* Zn(ads) on Ru(0001) predosed with O to 11.8 atoms per nm², 1.02 nm² cell: r2SCAN+rVV10//rev-vdW-DF2 (remark: the same calculation in rev-vdW-DF2 missed its lab check on clean surfaces) ΔE_ads (negative for stable adsorption) -1.07 eV, ΔE_ads relative to the clean surface (positive = weaker adsorption) 1.00 eV
* Si0.5Ge0.5(100)-(2×1) with Cl-capped dimers (one Cl per dimer atom) and adsorbed MoCl5, coverage 0.82 per nm², intact: HSE06-D3//r2SCAN+rVV10 (remark: not checked against measurements; one random arrangement of the alloy) binding energy to the surface (negative if bound) -0.53 eV